First-principles data

Task: estimate the HSE06+D3(BJ) result for C4H10N2O4 (space group P21/c).
Answer: computed smallest direct gap 4.758 eV and hole mass (harmonic mean over directions) 2.920 m_e